DFT results

WC gives Ba2BiTaO6 in R-3 an electron effective mass of 0.49 mₑ. r²SCAN+D3(BJ) gives C7H6Cl4N2O2 in Cc (at p = 2 GPa) an electron effective mass of 3.10 mₑ. r2SCAN meta-GGA predicts that CsZnP in P-6m2 (-0.8% uniaxial strain along [1-100]) (remark: doubtful) has an electron effective mass of 0.59 mₑ. r²SCAN+D3(BJ) gives Sr2CaI6 in C2/m (remark: doubtful) an electron effective mass of 0.62 mₑ. DFT (PBEsol) predicts that Mg2CdZnSe4 in Cm has an electron effective mass of 0.12 mₑ. HSE06 hybrid DFT gives Sr3TiGeO7 in I4mm (on the lattice of Sr3TiSnO7) an electron effective mass of 0.66 mₑ. r2SCAN meta-GGA gives BeZn2Se2Te in P3m1 (biaxially strained by +1.5% in the (10-10) plane) an electron effective mass of 0.15 mₑ. r2SCAN meta-GGA gives C2Cl4N3P in Cmcm (remark: doubtful) an electron effective mass of 4.37 mₑ. HSE06 hybrid DFT predicts that low cristobalite (SiO2) (+4.5% [001]/[110] shear strain) has an electron effective mass of 0.55 mₑ. Experiment gives SiO2 (amorphous) an electron mass of 0.5 m_e (film, tunnelling effective mass, thermally grown thin oxide, Fowler-Nordheim tunnelling). rev-vdW-DF2 gives Ba3SrGe2O6 in P-3m1 (-1% biaxial strain in the (10-10) plane) (remark: doubtful) an electron effective mass of 0.73 mₑ. mTASK predicts that ordered MgSe0.125Te0.875 in Pmm2 (under uniaxial strain of +4.5% in the [010] direction) has an electron effective mass of 0.37 mₑ. r2SCAN meta-GGA gives Hf2N2O in C2/m (biaxially strained by -1% in the (001) plane) an electron effective mass of 1.44 mₑ. DFT (PBEsol) predicts that Cs5AuAs2 in R-3m has an electron effective mass of 0.45 mₑ. DFT (PBEsol) gives RaMnTeO6 in P312 an electron effective mass of 0.85 mₑ. DFT (PBEsol) predicts that ordered Al0.75Ga0.25O in C2 (biaxially strained by +2% in the (001) plane) (remark: doubtful) has an electron effective mass of 0.89 mₑ. r2SCAN meta-GGA predicts that NaInHfF6 in P312 (+1% biaxial strain in the (10-10) plane) has an electron effective mass of 0.73 mₑ. r²SCAN+D3(BJ) gives ZrS3 in P21/m (+6.75% shear strain between [001] and [010]) an electron effective mass of 0.75 mₑ. MS1 gives C14H8O2 in P21/c (at p = 1.5 GPa) an electron effective mass of 2.51 mₑ. TM predicts that PbCd4Se5 in Imm2 (under uniaxial strain of -1.5% in the [001] direction) has an electron effective mass of 0.70 mₑ. MS2 predicts that C10H12N2O8Te2 in P-1 has an electron effective mass of 2.20 mₑ. r²SCAN+D3(BJ) predicts that W2MoSe6 in P-6m2 (remark: doubtful) has an electron effective mass of 0.60 mₑ. SOGGA gives MgZn3Se3Te in R3m an electron effective mass of 0.10 mₑ. rVV10 predicts that C10H2F2O2S2 in C2/c (remark: doubtful) has an electron effective mass of 4.17 mₑ. GLLB-SC gives In3AuO6 in P-1 (at p = 2 GPa) an electron effective mass of 0.27 mₑ.